Computed values

the reaction CHOH* → COH* + H* on Sc/Si-terminated ScSi(010) (axes c < a < b); optB88-vdW//rev-vdW-DF2 (remark: the same calculation in rev-vdW-DF2 missed its lab check); barrier height from the adsorbed reactant to the transition state: 0.96 eV
zinc-blende AlAs (F-43m), Sn_As, charge -1, no free-carrier scattering, 1e20 defects/cm³; HSE06 (partly with r2SCAN force constants) + T-matrix and Boltzmann transport (remark: the same calculation in r2SCAN missed its lab check on dopants that give free carriers; the defect's scattering is probably a little low); lattice thermal conductivity at 300 K with a boundary scattering length of 20 nm: 7.17 W/(m K); lattice thermal conductivity at 300 K with a boundary scattering length of 100 nm: 15.4 W/(m K); lattice thermal conductivity at 300 K with a boundary scattering length of 1000 nm: 29.1 W/(m K)
clean 2×1-reconstructed Si(001) surface, band of the Ge-H stretch of GeH bonded to three Si (one mode per cell) at the reacting site after the step PH3(g) → PH2* + H* (at the two atoms of one dimer (bare Si and bare Ge)), 2.4 nm² cell; rev-vdW-DF2 (remark: the product may have lower forms); band position (harmonic approximation): 1985 cm^-1
one F atom replacing one O atom in a-In2O3, at an O site originally bonded to In at 2.04 Å, In at 2.05 Å, In at 2.10 Å, Fermi level at the conduction band minimum, against ½F2 and ½O2; hybrid DFT (HSE06) (remark: a learned potential made the glass; not checked against measurements; one site in one model; may include the glass's own relaxation; the ion has left its site, so it's more like an interstitial near a neutral vacancy); E^f (q = -1): -0.12 eV